Computed values

Within DFT-r2SCAN, La6CuAu5 (Immm) is found to have an enthalpy of formation of -0.7 eV atom⁻¹.
ZnN4H8Cl2 (C2/m) was studied in r²SCAN+rVV10, where its enthalpy of formation equals -0.5 eV atom⁻¹.
Within DFT-r2SCAN, Sc2Fe3Ge4 (Fmmm) is found to have an enthalpy of formation of -0.3 eV atom⁻¹.
LaScO2Se (Cmcm) was studied in DFT-r2SCAN, where its enthalpy of formation equals -3.3 eV atom⁻¹.
Within r²SCAN+U, rhombohedral Ba1 C4 Co3 O12 (R3) is found to have an enthalpy of formation of -1.7 eV atom⁻¹.
La2Y2Co (C2/m) was studied in DFT-r2SCAN, where its enthalpy of formation equals 0.0 eV atom⁻¹.
C7H8BBrO3 (P-1) was studied in r²SCAN+rVV10, where its enthalpy of formation equals -0.5 eV atom⁻¹.
Within r²SCAN+U, Ba(VO)2(AsO4)2 (Cc) is found to have an enthalpy of formation of -2.2 eV atom⁻¹.
tetragonal Ga1 Li1 O8 V4 (I-4) was studied in r²SCAN+U, where its enthalpy of formation equals -2.5 eV atom⁻¹.
Within DFT-r2SCAN, orthorhombic Ca1 In2 (Imma) is found to have an enthalpy of formation of -0.5 eV atom⁻¹.
BaPd8O16 (Pc) was studied in DFT-r2SCAN, where its enthalpy of formation equals -0.7 eV atom⁻¹.
Within r²SCAN+rVV10, trigonal S1 Sb2 Y3 (P-3m1) is found to have an enthalpy of formation of -1.7 eV atom⁻¹.
Within DFT-r2SCAN, orthorhombic Ge1 Ni1 Pr1 (Pnma) is found to have an enthalpy of formation of -0.7 eV atom⁻¹.
Within DFT-r2SCAN, tetragonal Al1 Cu3 Ge4 Y2 (P-4m2) is found to have an enthalpy of formation of -0.5 eV atom⁻¹.
Within r²SCAN+rVV10, Na3PbCl6 (R-3) is found to have an enthalpy of formation of -1.7 eV atom⁻¹.
AgCd(SO4)2 (C2/m) was studied in DFT-r2SCAN, where its enthalpy of formation equals -1.3 eV atom⁻¹.